DFT results

1. Al2O3 (R-3c): a learned potential, quasi-harmonic to first order, on a structure that the potential relaxed and DFT didn't thermal expansion coefficient along the c axis at 300 K from a machine-learned potential 5.7 ppm/°C [measured: linear thermal expansion coefficient = 8.1 10⁻⁶/K (α, along c)]
2. TiGeO4 (Cmmm): a learned potential, quasi-harmonic to first order, on a structure that the potential relaxed and DFT didn't thermal expansion coefficient along the c axis at 300 K from a machine-learned potential 4.6 ppm/°C
3. Al2Ag4Y (I4/mmm): a learned potential, quasi-harmonic to first order, on a structure that the potential relaxed and DFT didn't thermal expansion coefficient along the c axis at 300 K from a machine-learned potential 14.7 ppm/°C
4. Zr4AlN2 (Cmcm): a learned potential, quasi-harmonic to first order, on a structure that the potential relaxed and DFT didn't thermal expansion coefficient along the c axis at 300 K from a machine-learned potential 6.2 ppm/°C